Formula, Space group, Case, Functional, Result
HfV2SiC4, #156, -, vdW-DF3-opt1, volume 12.1 Å³/atom
Ga4Al2PSb5, P3m1, -, DFT-PBEsol, bulk modulus 55 GPa
RuAl2, #139, +2.25% uniaxial strain along [001], HISS, volume 13.6 Å³/atom
Pt2CuAl, Pmmm, -, HISS, volume 13.7 Å³/atom
IrPb, #194, -, HSE12s, calculated band gap 0.00 eV
Y2H2SeS3, Pm, +0.75% uniaxial strain along [010], DD-r2SCANH, calculated band gap 3.64 eV
YNi2GeSb, I4mm, -, hybrid DFT (HSE06), density of states within about 0.2 eV of the Fermi level 0.327 states/eV per atom
BaCdPb, #194, -, hybrid DFT (HSE06), formation energy -0.55 eV/atom
LiAlC, #216, -, TM, hole mass (harmonic mean over directions) 0.432 m_e
YScZnIn, F-43m, -, DFT-PBEsol, bulk modulus 72 GPa
TiCu3, I4/mmm, on the lattice of TiAl3, MACE-MPA-0 (machine-learned potential), lowest optical phonon at the zone centre (negative if imaginary) 49.66 cm⁻¹
GaAl3N4, Amm2, +2% uniaxial strain along [100], DFT (r2SCAN), longest distance from Ga to its first shell of neighbours 1.951 Å; mean transverse strain -0.490 %